cubic NaCeOsH6 in F-43m
functional: r2SCAN meta-GGA
highest NQR line (H): 0.057 MHz

tetragonal GaSnBi2 in P4/mmm
functional: r²SCAN+rVV10
highest NQR line (Bi): 26.4 MHz

cubic double perovskite Ba2ScTaO6
functional: r2SCAN meta-GGA
highest NQR line (O): 0.100 MHz

cubic Fr2AgCmBr6 in Fm-3m
functional: r²SCAN+rVV10
highest NQR line (Br): 46.6 MHz

cubic Fr2KLaCl6 in Fm-3m
functional: r²SCAN+rVV10
highest NQR line (Cl): 0.407 MHz

cubic YAg3Ti4O12 in Im-3
functional: r2SCAN meta-GGA
highest NQR line (Ti): 3.15 MHz
field gradient Vzz (O): 2.91 ×10²¹ V/m²
field gradient's asymmetry (O): 0.66
quadrupole coupling size (O): 1.80 MHz
highest NQR line (O): 0.505 MHz

trigonal NaLiHfBr6 in P-31c
functional: r²SCAN+rVV10
highest NQR line (Br): 58.7 MHz

cubic double perovskite Sr2MgTeO6
functional: r2SCAN meta-GGA
highest NQR line (O): 1.86 MHz

cubic NiPt(CN)6 in Fm-3m
functional: r2SCAN meta-GGA
highest NQR line (N): 2.17 MHz

cubic Ba2HfVS6 in Fm-3m
functional: r2SCAN meta-GGA
highest NQR line (S): 2.97 MHz

double perovskite LiBa2ReO6 in Fm-3m
functional: r2SCAN meta-GGA
highest NQR line (O): 0.183 MHz

Cs2AgSbCl6 double perovskite
functional: r²SCAN+rVV10
highest NQR line (Cl): 12.9 MHz

cubic Sr2NiRuO6 in Fm-3m
functional: r²SCAN+U
highest NQR line (O): 1.26 MHz

Ba2MgTaO6 in Fm-3m
functional: r2SCAN meta-GGA
highest NQR line (O): 0.310 MHz

cubic CsLiMoO4
functional: r2SCAN meta-GGA
highest NQR line (O): 0.206 MHz

SrSn3Cl8 in Pm-3m
functional: r²SCAN+rVV10
highest NQR line (Cl): 2.61 MHz